[HSE06] Sn₂Cd₆TeSSe₆ [No. 38] (remark: doubtful: it includes the strain energy of another functional's geometry): formation energy = -0.51 eV/atom
[PBEsol] AgAlSe₂ [No. 84]: formation energy = -0.50 eV/atom
[r2SCAN] RhNi₄ [No. 139] (remark: doubtful): formation energy = 0.03 eV/atom
[r2SCAN] IrRhCoCu [No. 156]: formation energy = 0.02 eV/atom